Calculated properties

Crystal & Case & Functional & N(E) within ~0.4 eV of E$_{F}$ [states/eV per atom] \\
\hline
B2 PdAl & tungsten atom occupying a palladium lattice site, 1/16 substitution & DFT-r2SCAN & 0.337 \\